r2SCAN+rVV10 predicts that a (120)-oriented surface of Ag1 I4 Tl3 [Pmmn] has a surface energy γ of 0.29 J m-2.

r²SCAN predicts that a (110)-oriented surface of As1 P1 Sc2 [P4/nmm] has a surface energy γ of 0.77 J m-2.

r²SCAN gives a (0001)-oriented surface of C3 Sn2 Ti4 [P-3m1] a surface energy γ of 0.41 J m-2.

r²SCAN gives a (10-10)-oriented surface of Ba4 Ge19 Zn4 [R3c] (remark: may be polar) a surface energy γ of 0.78 J m-2.

r2SCAN+rVV10 gives a (001)-oriented surface of Cd1 F3 In1 [P4/nmm] a surface energy γ of 0.28 J m-2.

r²SCAN predicts that the (10-11) surface of Li4TaNb3O12 [R3] has a surface energy γ of 1.17 J m-2.

r²SCAN gives a (110)-oriented surface of Al2 Ge1 N4 Zn1 [Pmn21] a surface energy γ of 2.03 J m-2.

r²SCAN predicts that a (111)-oriented surface of Al3 Zn1 Zr12 [Im-3m] has a surface energy γ of 1.80 J m-2.

r2SCAN+U+rVV10 gives a (10-14)-oriented surface of copper(I) nitrate [R-3c] a surface energy γ of 0.36 J m-2.

r²SCAN predicts that a (0001)-oriented surface of K1 Te2 Y1 [R-3m] has a surface energy γ of 0.42 J m-2.

r²SCAN predicts that a (10-10)-oriented surface of Be1 Co3 Ge3 Ni2 [P63/mcm] has a surface energy γ of 1.18 J m-2.

r²SCAN gives a (210)-oriented surface of silver orthovanadate [P-43n] (remark: may be polar) a surface energy γ of 0.63 J m-2.

r²SCAN gives a (001)-oriented surface of Cu1 Lu1 Se2 [Pnma] a surface energy γ of 0.44 J m-2.

r2SCAN+rVV10 gives a (110)-oriented surface of O7 Pd2 Y2 [Fd-3m] a surface energy γ of 2.55 J m-2.

r²SCAN predicts that a (201)-oriented surface of Bi1 Cs3 S3 [P213] has a surface energy γ of 0.22 J m-2.

r²SCAN gives a (310)-oriented surface of Ni4 Sb12 Sn1 [Im-3] (non-spin-polarized) a surface energy γ of 0.45 J m-2.

r²SCAN gives the (001) surface of TiAg2Au [P4/nmm] a surface energy γ of 1.06 J m-2.

r²SCAN predicts that a (10-12)-oriented surface of Be3 Cu2 Ni1 [P-3m1] (non-spin-polarized) has a surface energy γ of 2.05 J m-2.

r²SCAN predicts that a (001)-oriented surface of Ca4 Sn1 Te5 [P21/m] (remark: may be polar) has a surface energy γ of 0.76 J m-2.

r2SCAN+rVV10 gives a (1-10)-oriented surface of Cd11 Hg6 Pb1 S12 Se6 [P1] a surface energy γ of 0.35 J m-2.

r²SCAN gives a (-111)-oriented surface of Be4 Cd15 In1 S20 [P1] a surface energy γ of 0.55 J m-2.

r2SCAN+rVV10 gives a (11-22)-oriented surface of PbSb2O6-type strontium metaantimonate [P-31m] a surface energy γ of 1.23 J m-2.

r2SCAN+rVV10 gives a (110)-oriented surface of Ba2 H4 Pd1 [P21/m] a surface energy γ of 0.59 J m-2.

r²SCAN predicts that a (11-2)-oriented surface of lanthanum magnesium titanate [P21/c] (remark: perhaps lowered by a distortion) has a surface energy γ of 1.21 J m-2.